Computed values

r²SCAN+rVV10 run on I4/mmm Mn2Au(110) on Ibam SiS2(010) finished: shortest distance across = 2.42 Å, interface dipole = 0.540 eV
r²SCAN+rVV10 run on ZnSe (100) [F-43m]/Cu2ZnSnS4 (100) [I-4] interface finished: shortest distance across = 2.34 Å
r²SCAN+rVV10 run on Pt (100) [Fm-3m]/B6O (0001) [R-3m] interface, coincidence cell 3 finished: shortest distance across = 2.03 Å, interface dipole = 0.273 eV
r²SCAN+rVV10 run on Al (110) [Fm-3m]/SrTa2O6 (100) [Pnma] interface finished: shortest distance across = 1.79 Å, interface dipole = 0.827 eV
r²SCAN+rVV10 run on NiAl (110) [Pm-3m]/Al2O3 (100) [C2/m] interface finished: shortest distance across = 2.11 Å, interface dipole = 1.04 eV
r²SCAN+rVV10 run on P63/mmc Re(0001) on R-3m B6P(10-11) finished: shortest distance across = 2.26 Å, interface dipole = -0.597 eV
r²SCAN+rVV10 run on SrGeTeO6 (11-22) [P312]/C (111) [Fd-3m] interface, coincidence cell 2 finished: shortest distance across = 1.35 Å
r²SCAN+rVV10 run on Sm (0001) [P63/mmc]/HfO2 (111) [Fm-3m] interface finished: shortest distance across = 2.30 Å, interface dipole = -0.0215 eV
r²SCAN+rVV10 run on Au (100) [Fm-3m]/YCuO2 (11-20) [P63/mmc] interface finished: shortest distance across = 2.49 Å, interface dipole = 1.48 eV
r²SCAN+rVV10 run on Ho (0001) [P63/mmc]/TbPO4 (100) [I41/amd] interface finished: shortest distance across = 2.63 Å, interface dipole = 0.509 eV
r²SCAN+rVV10 run on Ta (100) [Im-3m]/TeO2 (101) [P41212] interface finished: shortest distance across = 1.93 Å, interface dipole = -0.674 eV
r²SCAN+rVV10 run on Fm-3m Au(111) on Pnma GdAlO3(110), fit 2 finished: shortest distance across = 2.28 Å, interface dipole = 0.949 eV
r²SCAN+rVV10 run on Pm-3m TmAu(110) on P2/c ScNbO4(010) finished: shortest distance across = 2.19 Å, interface dipole = 0.206 eV
r²SCAN+rVV10 run on HoHg (110) [Pm-3m]/SrNb2O6 (101) [P21/c] interface finished: shortest distance across = 2.10 Å, interface dipole = -0.394 eV
r²SCAN+rVV10 run on TiAl (101) [P4/mmm]/SnNb2O6 (100) [C2/c] interface finished: shortest distance across = 1.92 Å, interface dipole = 0.914 eV
r²SCAN+rVV10 run on P-3m1 Sb2Te(0001) on Pnma Sr3SiO(010) finished: shortest distance across = 3.24 Å, interface dipole = 1.57 eV